Simulation summary

Stillinger-Weber (force field) gives wurtzite ZnS (uniaxial strain ε = +1.2% along [11-20]) an energy relative to the unstrained cell of 0.513 meV/atom and a uniaxial stress, positive in tension of 0.663 GPa.
PET-OMAD-S (machine-learned potential) gives MgV2S6 in C2/m (biaxially strained by +3% in the (001) plane, cell otherwise fixed) an energy relative to the unstrained cell of 9.266 meV/atom and a mean in-plane stress, positive in tension of 1.845 GPa.
CHGNet 0.3.0 (machine-learned potential) gives MgCN2 in R-3m (uniaxial strain ε = -1% along [0001]) an energy relative to the unstrained cell of 0.706 meV/atom and a uniaxial stress, positive in tension of -1.710 GPa.
PBEsol+D3 gives GaPO4 in I-4 (+1% uniaxial strain along [110]) an energy relative to the unstrained cell of 0.106 meV/atom and a uniaxial stress, positive in tension of 0.263 GPa.
r2SCAN gives Pt2AgAu in P2/m (+2% biaxial strain in the (001) plane) (remark: doubtful) an energy relative to the unstrained cell of 12.19 meV/atom.
SevenNet-0 (machine-learned potential) predicts that KTl2TaO4 in Cm (biaxially strained by -1.5% in the (001) plane, cell otherwise fixed) has an energy relative to the unstrained cell of 1.751 meV/atom and a mean in-plane stress, positive in tension of -0.880 GPa.
optB88-vdW predicts that KAuO2 in Cmcm (biaxially strained by +1.5% in the (001) plane, cell otherwise fixed) has an energy relative to the unstrained cell of 1.921 meV/atom and a mean in-plane stress, positive in tension of 1.046 GPa.
PET-MAD-S 1.6 (machine-learned potential) predicts that V2Al in Cmcm (+2% (010) biaxial strain) has an energy relative to the unstrained cell of 4.690 meV/atom and a mean in-plane stress, positive in tension of 2.749 GPa.
r2SCAN predicts that In2Ga2As3Sb in P3m1 (-1% (0001) biaxial strain) has an energy relative to the unstrained cell of 2.129 meV/atom and a mean in-plane stress, positive in tension of -1.277 GPa.
r2SCAN gives alpha-PbO2 (uniaxial strain ε = -1% along [100]) an energy relative to the unstrained cell of 0.386 meV/atom and a uniaxial stress, positive in tension of -0.878 GPa.
SCAN+rVV10 gives wolframite-type MgWO4 in P2/c (-2% biaxial strain in the (001) plane) an energy relative to the unstrained cell of 8.901 meV/atom and a mean in-plane stress, positive in tension of -6.434 GPa.
r2SCAN predicts that Mg2SSe in P-4m2 (+2.4% uniaxial strain along [001]) has an energy relative to the unstrained cell of 1.360 meV/atom and a uniaxial stress, positive in tension of 0.796 GPa.
PBEsol gives MgSe in P42/mnm ([001], [110] shear strain component = +1.12%) an energy relative to the unstrained cell of 0.133 meV/atom and a shear stress of 0.139 GPa.
vdW-DF3-opt2 predicts that In4AsPSb2 in Cm ([010], [100] shear strain component = +2.4%) has an energy relative to the unstrained cell of 0.983 meV/atom and a shear stress of 0.423 GPa.
Stillinger-Weber (force field) gives HgZnCdSe3 in Cc (+1% uniaxial strain along [010]) an energy relative to the unstrained cell of 0.539 meV/atom and a uniaxial stress, positive in tension of 0.668 GPa.
PBEsol predicts that Pb3CdSnS5 in R3m (+1% uniaxial strain along [0001], other dimensions held) has an energy relative to the unstrained cell of 0.683 meV/atom and a uniaxial stress, positive in tension of 0.908 GPa.
CHGNet 0.3.0 (machine-learned potential) predicts that NaAgAl2S4 in I-4 (-1% (001) biaxial strain) has an energy relative to the unstrained cell of 0.253 meV/atom and a mean in-plane stress, positive in tension of -0.197 GPa.
rVV10 gives SnBi4S7 in P-3m1 (+1.2% uniaxial strain along [11-20]) an energy relative to the unstrained cell of 0.800 meV/atom and a uniaxial stress, positive in tension of 0.800 GPa.
BEEF-vdW gives CsKPdCl4 in Pmmm (-1.5% (001) biaxial strain) an energy relative to the unstrained cell of 1.673 meV/atom and a mean in-plane stress, positive in tension of -0.410 GPa.
PET-MAD-S 1.6 (machine-learned potential) gives KNbO3 in P4mm (-4.5% uniaxial strain along [001], other dimensions held) an energy relative to the unstrained cell of 14.48 meV/atom and a uniaxial stress, positive in tension of -5.181 GPa.
optB86b-vdW predicts that rhombohedral BaTiO3 (uniaxial strain ε = +0.75% along [11-20]) has an energy relative to the unstrained cell of 0.344 meV/atom and a uniaxial stress, positive in tension of 1.088 GPa.
PET-OMat-S+D3(BJ) (machine-learned potential) gives chalcostibite CuSbS2 (-2.4% (100) biaxial strain) an energy relative to the unstrained cell of 9.829 meV/atom and a mean in-plane stress, positive in tension of -3.401 GPa.
PET-OMat-S (machine-learned potential) gives rhombohedral BiFeO3 (+1% (10-10) biaxial strain) an energy relative to the unstrained cell of 1.200 meV/atom and a mean in-plane stress, positive in tension of 1.483 GPa.
PET-MAD-S 1.6 (machine-learned potential) predicts that SnSi7 in R3m (-3% (0001) biaxial strain) has an energy relative to the unstrained cell of 22.52 meV/atom and a mean in-plane stress, positive in tension of -5.771 GPa.
PBEsol predicts that Cd3STe2 in Imm2 (-1% (001) biaxial strain) has an energy relative to the unstrained cell of 0.963 meV/atom and a mean in-plane stress, positive in tension of -0.435 GPa.
r2SCAN+D3(BJ)-ATM predicts that YAgSSe in Cmm2 (+2.25% [010] uniaxial strain, lateral dimensions fixed) has an energy relative to the unstrained cell of 4.215 meV/atom and a uniaxial stress, positive in tension of 2.552 GPa.
LDA gives Li7TaO6 in R3 (-2.4% (0001) biaxial strain) an energy relative to the unstrained cell of 6.462 meV/atom and a mean in-plane stress, positive in tension of -5.007 GPa.
r2SCAN gives SnHfO3 in R3m (biaxially strained by -4.5% in the (0001) plane, cell otherwise fixed) an energy relative to the unstrained cell of 75.63 meV/atom and a mean in-plane stress, positive in tension of -20.53 GPa.
r2SCAN gives PNO in Cc (biaxially strained by +3% in the (001) plane, cell otherwise fixed) an energy relative to the unstrained cell of 6.295 meV/atom and a mean in-plane stress, positive in tension of 3.120 GPa.
PBEsol predicts that InAl2N3 in P3m1 (uniaxial strain ε = -3% along [0001]) has an energy relative to the unstrained cell of 11.86 meV/atom and a uniaxial stress, positive in tension of -10.20 GPa.
GFN1-xTB (tight binding) gives InGa3As4 in Pmm2 (+0.5% (010) biaxial strain) an energy relative to the unstrained cell of 0.394 meV/atom and a mean in-plane stress, positive in tension of 0.530 GPa.
mBEEF predicts that rock-salt SrO in Fm-3m (+0.75% uniaxial strain along [001]) has an energy relative to the unstrained cell of 0.136 meV/atom and a uniaxial stress, positive in tension of 1.021 GPa.